{"compound": "reaction SiH3N(CH3)2* → N(CH3)2* + SiH3* on Si-terminated MnP-type RhSi(011) (axes b < a < c) precovered with 7.6 Cl per nm²", "system": "surface cell area 1.58 nm²", "method": "rev-vdW-DF2", "d(N–Si) at the transition state for the bond being cleaved [angstrom]": 2.29, "magnitude of the TS imaginary frequency with the slab atoms held fixed [cm-1]": 102, "Bader charge on the adsorbate in the transition state (net) [e]": -0.15, "ZPVE correction to the forward barrier height [eV]": -0.06}